Calculations on Ru at the Mo(110)/TaN(0001) coincidence interface with N-terminated WC-type TaN (areal solute density 1/1.05 nm⁻², commensurate 15:14 surface cells, θ = 0.4°, ε(TaN) = 1.4%, -0.7%) with r2SCAN meta-GGA (remark: not checked against measurements; an idealized interface, with no sites tried inside the TaN; the fracture surfaces are metastable) yield a free-surface segregation energy of a solute from a substitutional site in bulk Mo to the Mo fracture surface (negative if bound) of -1.02 eV.
Calculations on silver at the coincidence-lattice interface between the (110) face of Mo and the (001) face of TiN (areal solute density 1/0.84 nm⁻², commensurate 12:10 surface cells, θ = 26.2°, ε(TiN) = -1.9%, -4.1%) with r2SCAN meta-GGA (remark: not checked against measurements; an idealized interface, with no sites tried inside the TiN; the fracture surfaces are metastable) yield a free-surface segregation energy of a solute from a substitutional site in bulk Mo to the Mo fracture surface (negative if bound) of -2.42 eV.